Simulation summary

V_O in a-In-Ga-Zn-O (In:Ga:Zn = 3:1:2), 168-atom sample no. 6, Fermi level at the conduction band minimum, against ½O2 by r²SCAN (remark: a learned potential made the glass; not checked against measurements) → formation energy at the most stable site in charge state +2 1.60 eV
H interstitial in an amorphous In-Ga mixed oxide (In:Ga = 1:5 by moles of metal), 180-atom sample no. 3, Fermi level at the conduction band minimum, against ½H2 by DD-PBE0 (remark: a learned potential made the glass; not checked against measurements) → formation energy at the most stable site in charge state +1 -0.58 eV, formation energy at the energetically preferred site for net charge -1, taking only the hydride form for the -1 state 0.23 eV
oxygen vacancy in amorphous Ga–Zn–O (Ga:Zn = 1:2), 156-atom sample no. 6, Fermi level at the conduction band minimum, against ½O2 by DD-PBE0 (remark: a learned potential made the glass; not checked against measurements; corrected for the glass's own relaxation) → formation energy at the most stable site in charge state 0 2.86 eV
V_O in a-In-Ga-Zn-O (In:Ga:Zn = 1:2:1), 171-atom sample no. 8, Fermi level at the conduction band minimum, against ½O2 by DD-PBE0 (remark: a learned potential made the glass; not checked against measurements; corrected for the glass's own relaxation) → formation energy at the most stable site in charge state +2 3.76 eV
a-In-Ga-Zn-O (In:Ga:Zn = 3:1:1) containing an H_i defect, 168-atom sample no. 7, Fermi level at the conduction band minimum, against ½H2 by r²SCAN (remark: a learned potential made the glass; not checked against measurements) → formation energy at the most stable site in charge state +1 -1.60 eV, formation energy at the energetically preferred site for net charge -1, taking only the hydride form for the -1 state 1.05 eV
O vacancy in a-In₂O₃, 180-atom sample no. 7, Fermi level at the conduction band minimum, against ½O2 by HSE06 (relaxed in HSE06) (remark: a learned potential made the glass; not checked against measurements) → formation energy at the most stable site in charge state +2 1.16 eV, formation energy at the most stable site in charge state 0 1.84 eV
H interstitial in an amorphous Ga-Zn mixed oxide (Ga:Zn = 1:5 by moles of metal), 150-atom sample no. 2, Fermi level at the conduction band minimum, against ½H2 by HSE06 (relaxed in HSE06) (remark: a learned potential made the glass; not checked against measurements) → formation energy at the most stable site in charge state +1 -0.88 eV, formation energy at the energetically preferred site for net charge -1, taking only the hydride form for the -1 state -0.20 eV, defect formation energy at the lowest-energy site (q = -1, OH beside two trapped electrons) -0.08 eV
interstitial H in amorphous InGaZnO4, 168-atom sample no. 8, Fermi level at the conduction band minimum, against ½H2 by r²SCAN (remark: a learned potential made the glass; not checked against measurements; the trap may ionise in a larger cell) → defect formation energy at the lowest-energy site (q = -1, OH beside two trapped electrons) 0.43 eV